Calculated properties

crystal & space group & method & volume [Å³ per atom] \\
\hline
Ge3Hf2SnO9 & P3m1 & MACE-MPA-0 (machine-learned potential) & 14 \\